{"compound": "parallel-plate capacitor of wurtzite-type Al₀.₈₆B₀.₁₄N(0001) with both Pt(111) plates grounded", "system": "8 cation planes thick, ordered alloy with zigzag chains of the rarer cation, fcc Pt strained to fit the film, abrupt single-domain model, planes counted from the interface that the polarization points away from", "method": "r2SCAN+rVV10", "remark": "not checked against measurements; an electrode reconstructed", "local cation–anion polar displacement normal to the interface at cation plane 7 [angstrom]": 0.56, "local cation–anion polar displacement normal to the interface at cation plane 8 [angstrom]": 0.59}
{"compound": "shorted metal/ferroelectric/metal capacitor with a tetragonal PbTiO₃ (001) film (space group P4mm) between a SrO-ended SrRuO₃(001) bottom contact and an Ag(001) top contact", "system": "17 cation planes thick, ending in TiO2, cubic perovskite SrRuO3 and fcc Ag strained to fit the film, abrupt single-domain model, polarized away from the top interface, planes counted from the interface that the polarization points away from", "method": "r2SCAN+rVV10", "remark": "not checked against measurements; the top electrode is strained by up to 5.0%", "local cation–anion polar displacement normal to the interface at cation plane 7 [angstrom]": 0.25, "local cation–anion polar displacement normal to the interface at cation plane 8 [angstrom]": 0.31, "local cation–anion polar displacement normal to the interface at cation plane 9 [angstrom]": 0.25, "local cation–anion polar displacement normal to the interface at cation plane 10 [angstrom]": 0.31, "local cation–anion polar displacement normal to the interface at cation plane 11 [angstrom]": 0.25, "local cation–anion polar displacement normal to the interface at cation plane 12 [angstrom]": 0.31}
{"compound": "parallel-plate capacitor of wurtzite-type Al₀.₆₇Sc₀.₃₃N(0001) with both Pt(111) plates grounded", "system": "8 cation planes thick, ordered alloy with zigzag chains of the rarer cation, fcc Pt strained to fit the film, single domain, with 1/3 F added for each outermost cation at its top interface, polarized toward the top interface, planes counted from the interface that the polarization points away from", "method": "r2SCAN+rVV10", "remark": "not checked against measurements", "local cation–anion polar displacement normal to the interface at cation plane 7 [angstrom]": 0.47, "local cation–anion polar displacement normal to the interface at cation plane 8 [angstrom]": 0.19}
{"compound": "wurtzite Al₀.₈₆Sc₀.₁₄N(0001) film sandwiched between V-terminated VN(111) electrodes under short-circuit conditions", "system": "8 cation planes thick, ordered alloy with zigzag chains of the rarer cation, rock-salt VN strained to fit the film, abrupt single-domain model, planes counted from the interface that the polarization points away from", "method": "r2SCAN+rVV10", "remark": "not checked against measurements", "local cation–anion polar displacement normal to the interface at cation plane 7 [angstrom]": 0.58, "local cation–anion polar displacement normal to the interface at cation plane 8 [angstrom]": 0.61}
{"compound": "tetragonal PbTiO₃ (001) (space group P4mm) grown on SrO-terminated SrRuO₃(001) and capped by SrO-terminated SrVO₃(001), in short circuit", "system": "17 cation planes thick, ending in TiO2, cubic perovskite SrRuO3 and cubic perovskite SrVO3 strained to fit the film, abrupt single-domain model, polarized away from the top interface, reached by spontaneous reversal from the opposite polarity, planes counted from the interface that the polarization points away from", "method": "r2SCAN+rVV10", "remark": "not checked against measurements", "local cation–anion polar displacement normal to the interface at cation plane 7 [angstrom]": 0.22, "local cation–anion polar displacement normal to the interface at cation plane 8 [angstrom]": 0.27, "local cation–anion polar displacement normal to the interface at cation plane 9 [angstrom]": 0.22, "local cation–anion polar displacement normal to the interface at cation plane 10 [angstrom]": 0.27, "local cation–anion polar displacement normal to the interface at cation plane 11 [angstrom]": 0.22, "local cation–anion polar displacement normal to the interface at cation plane 12 [angstrom]": 0.27}
{"compound": "shorted metal/ferroelectric/metal capacitor with a tetragonal PbTiO₃ (001) film (space group P4mm) between a SrO-ended SrRuO₃(001) bottom contact and a Pd(001) top contact", "system": "17 cation planes thick, ending in TiO2, cubic perovskite SrRuO3 and fcc Pd strained to fit the film, abrupt single-domain model, polarized away from the top interface, planes counted from the interface that the polarization points away from", "method": "r2SCAN+rVV10", "remark": "not checked against measurements", "local cation–anion polar displacement normal to the interface at cation plane 7 [angstrom]": 0.25, "local cation–anion polar displacement normal to the interface at cation plane 8 [angstrom]": 0.32, "local cation–anion polar displacement normal to the interface at cation plane 9 [angstrom]": 0.25, "local cation–anion polar displacement normal to the interface at cation plane 10 [angstrom]": 0.32, "local cation–anion polar displacement normal to the interface at cation plane 11 [angstrom]": 0.25, "local cation–anion polar displacement normal to the interface at cation plane 12 [angstrom]": 0.32}
{"compound": "wurtzite Al₀.₆₇Sc₀.₃₃N(0001) film sandwiched between Ti-terminated TiN(111) electrodes under short-circuit conditions", "system": "8 cation planes thick, ordered alloy with zigzag chains of the rarer cation, rock-salt TiN strained to fit the film, abrupt single-domain model, with 1/3 H added for each outermost cation at its top interface, polarized away from the top interface, planes counted from the interface that the polarization points away from", "method": "r2SCAN+rVV10", "remark": "not checked against measurements; the electrode is strained by up to 5.6%", "local cation–anion polar displacement normal to the interface at cation plane 7 [angstrom]": 0.53, "local cation–anion polar displacement normal to the interface at cation plane 8 [angstrom]": 0.57}